Computed values

crystal  symmetry  case  method  remark  density of states within about 0.2 eV of the Fermi energy [states/eV per atom]
(11-20)-oriented rhombohedral Cu1 Ga2 La1 Pt4 surface  #166  4.2 Å thick  BEEF-vdW  doubtful  0.502